Computed values

NbMoN$_{2}$ (Pmma) by r²SCAN (remark: doubtful: it includes the strain energy of another functional's geometry) -> energy relative to the P-3m1 order with 25% unlike pairs -9.096 meV/atom
Pt2SSe3 (P3m1) by MACE-MPA-0 (machine-learned potential) (remark: doubtful: it includes the strain energy of another functional's geometry) -> energy relative to the P-3m1 order with 25% unlike pairs -0.911 meV/atom
TaNbN$_{2}$ (P$\bar{6}$m2), P$\bar{6}$m2 configuration, 25% heteroatomic pairs by r²SCAN (remark: doubtful: it includes the strain energy of another functional's geometry) -> energy relative to the P-3m1 order with 25% unlike pairs 0.407 meV/atom
ZrMoN2 (Pnnm) by optB88-vdW (remark: doubtful: it includes the strain energy of another functional's geometry) -> energy relative to the P-3m1 order with 25% unlike pairs -63.45 meV/atom